An O atom (bonded to 2 Ga and 1 Zn; 2.91 Å from the defect) at interstitial H (charge -1; as H on metal; nearest metals Ga at 1.6 Å, Ga at 2.6 Å, In at 2.7 Å, Zn at 2.9 Å and Ga at 3.0 Å) in amorphous InGaZnO4 was studied in HSE06 on r2SCAN geometries (remark: such values missed their lab check; a learned potential made the glass; usually not the lowest form at this charge), where its oxygen-17 quadrupolar coupling C_Q equals 5.36 MHz.